SnSi2O6 [C222] was studied in PBE, where its a equals 5.239 Å, its b-axis length equals 9.622 Å, its lattice parameter c equals 5.913 Å, its ρ equals 3.018 g/cm³, its mean NN distance equals 1.661 Å and its shortest center-to-vertex distance in the O coordination polyhedron equals 1.622 Å.